Simulation summary

At the HISS level, the (11-20) facet of MgTi5 (P-6m2, hexagonal) (4.4 Å thick film) (remark: doubtful: it includes the strain energy of another functional's geometry) shows a surface formation energy of 1.85 J m⁻².
According to HSE06, the (001) facet of CrAl8 (I4/mmm, tetragonal) (7.8 Å thick film) (remark: doubtful: it includes the strain energy of another functional's geometry) has a surface formation energy of 1.11 J m⁻².